Zr4Al3 in P6/mmm; r2SCAN + Boltzmann transport (remark: this method missed its lab check); λa at 295 K, electron mean free path from (ρλ)_a/ρph,a: 7.31 nm; EMFP at 295 K, ∥ c (ρλ product / phonon-limited resistivity): 8.20 nm; electron mean free path along [100], weighted by contribution to the current, at 295 K: 8.31 nm; current-weighted electron mean free path along the c axis at 295 K: 8.71 nm
Ni3Sn-type MoRh3; r2SCAN + Boltzmann transport (remark: this method missed its lab check); λa at 295 K, electron mean free path from (ρλ)_a/ρph,a: 4.95 nm; EMFP at 295 K, ∥ c (ρλ product / phonon-limited resistivity): 3.98 nm; electron mean free path along [100], weighted by contribution to the current, at 295 K: 6.69 nm; current-weighted electron mean free path along the c axis at 295 K: 5.52 nm
RhBe in Pm-3m; r2SCAN + spin-orbit coupling + Boltzmann transport (remark: the same calculation in r2SCAN missed its lab check); EMFP at 295 K (ρλ product / phonon-limited resistivity): 8.37 nm; current-weighted electron mean free path at 295 K: 9.14 nm
L12 NbRh3; r2SCAN + spin-orbit coupling + Boltzmann transport (remark: the same calculation in r2SCAN missed its lab check); EMFP at 295 K (ρλ product / phonon-limited resistivity): 11.1 nm; current-weighted electron mean free path at 295 K: 13.2 nm
L12 Zr3Al; r2SCAN + spin-orbit coupling + Boltzmann transport (remark: the same calculation in r2SCAN missed its lab check); EMFP at 295 K (ρλ product / phonon-limited resistivity): 4.06 nm; current-weighted electron mean free path at 295 K: 4.37 nm
β-brass (CuZn) in Pm-3m; PBEsol + Boltzmann transport (remark: the same calculation in r2SCAN missed its lab check); EMFP at 295 K (ρλ product / phonon-limited resistivity): 16.9 nm; current-weighted electron mean free path at 295 K: 17.8 nm
Pd5AgP in P4/mmm; PBEsol + Boltzmann transport (remark: the same calculation in r2SCAN missed its lab check); λa at 295 K, electron mean free path from (ρλ)_a/ρph,a: 13.6 nm; EMFP at 295 K, ∥ c (ρλ product / phonon-limited resistivity): 11.7 nm; electron mean free path along [100], weighted by contribution to the current, at 295 K: 14.9 nm; current-weighted electron mean free path along the c axis at 295 K: 13.0 nm
LuRh3B2 in P6/mmm; RPBE + Boltzmann transport (remark: the same calculation in r2SCAN missed its lab check; the mean free path is too short for Boltzmann transport to be reliable); λa at 295 K, electron mean free path from (ρλ)_a/ρph,a: 3.53 nm; EMFP at 295 K, ∥ c (ρλ product / phonon-limited resistivity): 3.51 nm; electron mean free path along [100], weighted by contribution to the current, at 295 K: 4.48 nm; current-weighted electron mean free path along the c axis at 295 K: 4.52 nm
PdIn in Pm-3m; PBEsol + Boltzmann transport (remark: the same calculation in r2SCAN missed its lab check); EMFP at 295 K (ρλ product / phonon-limited resistivity): 7.33 nm; current-weighted electron mean free path at 295 K: 8.13 nm
MoPt2-type VNi2; RPBE + Boltzmann transport (remark: the same calculation in r2SCAN missed its lab check); λa at 295 K, electron mean free path from (ρλ)_a/ρph,a: 4.02 nm; electron mean free path λ along b at 295 K, from the ρλ product and the phonon-limited resistivity: 4.49 nm; EMFP at 295 K, ∥ c (ρλ product / phonon-limited resistivity): 4.07 nm; electron mean free path along [100], weighted by contribution to the current, at 295 K: 5.29 nm; electron mean free path along [010], weighted by contribution to the current, at 295 K: 4.85 nm; current-weighted electron mean free path along the c axis at 295 K: 4.76 nm
L12 Ag3In; r2SCAN + Boltzmann transport (remark: this method missed its lab check); EMFP at 295 K (ρλ product / phonon-limited resistivity): 16.1 nm; current-weighted electron mean free path at 295 K: 17.1 nm